First-principles data

* CuIrS2 [R-3m], (11-20) surface, 3.6 Å film: GGA-PBEsol calculated band gap 0.00 eV
* orthorhombic Cd$_4$S$_4$SeSn$_4$Te$_3$ [No. 42]: r²SCAN calculated band gap 0.00 eV
* AgAsFLa, film with its surfaces parallel to the (100) planes, ≈8-Å-thick layer with the outermost F substituted by Cl, indices in the ordered crystal's lattice basis: WC calculated band gap 0.00 eV
* trigonal N$_3$YZr$_2$ [No. 164]: HSE calculated band gap 0.00 eV
* tetragonal Cr$_2$Si$_2$Yb(100) slab [No. 139], 7.4 Å slab: PBEsol+SOC (remark: doubtful; 4f levels left out) calculated band gap 0.00 eV
* orthorhombic PdV$_2$ [No. 69]: HSEsol calculated band gap 0.00 eV
* hexagonal B$_4$TiZr [No. 191]: HSE calculated band gap 0.00 eV
* orthorhombic CNTa$_2$ [No. 36]: HSE03 calculated band gap 0.00 eV
* monoclinic Pb$_4$SSe$_3$(010) slab [No. 12], 4.3 Å slab: GGA-PBEsol calculated band gap 1.58 eV
* trigonal C$_4$Mo$_2$SiZr(11$\bar{2}$0) slab [No. 156], 8.5 Å slab: HISS+SOC calculated band gap 0.00 eV
* BCr$_2$Pt$_6$, film with its surfaces parallel to the (111) planes, ≈14-Å-thick layer with the outermost Cr substituted by W, indices in the ordered crystal's lattice basis: PBEsol+DMFT calculated band gap 0.00 eV
* Ti2Rh [I4/mmm], (110) surface, 4.3 Å film: HISS calculated band gap 0.00 eV; vs measured: bulk Ti2Rh (phase not stated): band gap 0 eV (a metal, no gap)